First-principles data

Task: estimate the r2SCAN+rVV10 on rev-vdW-DF2 geometries result for an ordered monolayer of the aminosilane C22H49NSi (O-H* + R-SiMe2(NMe2) → O-SiMe2R* + HNMe2, R = octadecyl) on hydroxylated wurtzite ZnO(0001), with 5.6 bridging OH per nm² (packing density 2.22 molecules/nm², 2 per supercell) (remark: not checked against measurements; the polar slab has an unscreened field).
Answer: reaction energy per molecule (from the uncoated surface and the gas, negative if favourable) -2.20 eV

Task: estimate the rev-vdW-DF2 result for an ordered monolayer of the amine C12H27N (R-NH2 → RNH2*, R = dodecyl) on bare tetragonal W₂N(001), of the β-Mo₂N type (packing density 5.46 molecules/nm², 1 per supercell) (remark: this kind of calculation missed its lab check).
Answer: monolayer thickness (from the uncoated surface's top atom to the molecules', not counting H) 16.1 Å